Task: estimate the SevenNet-l3i5 (machine-learned potential) result for Ba3In4O9 (R32) (remark: without LO-TO splitting).
Answer: top optical phonon 623 cm⁻¹

Q: What does PBEsol give for Li3TeS3F (R3m, #160) (remark: without LO-TO splitting)?
A: The top optical phonon is 504 cm⁻¹.

Q: What does LDA give for KScTe2 (R-3m) (remark: without LO-TO splitting)?
A: The top optical phonon is 243 cm⁻¹.

Task: estimate the SevenNet-l3i5 (machine-learned potential) result for RbAsBr4 (C2) (remark: without LO-TO splitting).
Answer: top optical phonon 253 cm⁻¹

Task: estimate the EAM (force field) result for Zr7Ni6 (R-3m) (remark: without LO-TO splitting).
Answer: top optical phonon 289 cm⁻¹

Q: What does PBEsol give for NbMnCoPt (Pmmm, #47) (remark: without LO-TO splitting)?
A: The top optical phonon is 269 cm⁻¹.

Q: What does MACE-MPA-0+D3(BJ) (machine-learned potential) give for RbGaAsH (P63mc, #186) (remark: without LO-TO splitting)?
A: The top optical phonon is 1483 cm⁻¹.

Q: What does MACE-MPA-0+D3(BJ) (machine-learned potential) give for MgIn2Se2S2 (C2) (remark: without LO-TO splitting)?
A: The top optical phonon is 334 cm⁻¹.

Q: What does PBEsol give for CaLaIn4 (F-43m, #216) (remark: without LO-TO splitting)?
A: The top optical phonon is 195 cm⁻¹.

Q: What does SevenNet-0 (machine-learned potential) give for Ni2AgCu2Al5 (C2/m, #12) (remark: without LO-TO splitting)?
A: The top optical phonon is 357 cm⁻¹.

Task: estimate the SevenNet-l3i5 (machine-learned potential) result for Ti2TaNbNi2Ga10 (I4/mmm, #139) (remark: without LO-TO splitting).
Answer: top optical phonon 246 cm⁻¹

Q: What does SevenNet-l3i5 (machine-learned potential) give for Ca4N2HBr (R-3m) (remark: without LO-TO splitting)?
A: The top optical phonon is 858 cm⁻¹.

Q: What does HSE06 give for YTiMoIr2 (I-4m2, #119) (remark: without LO-TO splitting)?
A: The top optical phonon is 296 cm⁻¹.

Q: What does PET-OMAD-S (machine-learned potential) give for In4GaSb2As3 (Cm, #8) (remark: without LO-TO splitting)?
A: The top optical phonon is 235 cm⁻¹.

Task: estimate the PET-OMat-S (machine-learned potential) result for Hf6NiPt (Pm-3, #200) (remark: without LO-TO splitting).
Answer: top optical phonon 206 cm⁻¹

Q: What does LDA give for SrIn2S4 (I422, #97) (remark: without LO-TO splitting)?
A: The top optical phonon is 356 cm⁻¹.